Calculated properties

tetragonal CuSnAs₂ (I-42d, #122)
functional: PBEsol
wavenumber of the lowest-lying optical phonon at the Brillouin zone centre (negative if imaginary): 62.68 1/cm

trigonal SrLaAg₂Ga₂ (P-3m1, #164), uniaxial [11-20] strain of -1.2%
functional: r2SCAN
wavenumber of the lowest-lying optical phonon at the Brillouin zone centre (negative if imaginary): 67.44 1/cm